First-principles data

Task: estimate the DFT-PBEsol result for In5Al3P8 (R3m) (R3m order with 38% unlike pairs).
Answer: configurational energy relative to the ordered R3m structure containing 25% unlike pairs -1.332 meV per atom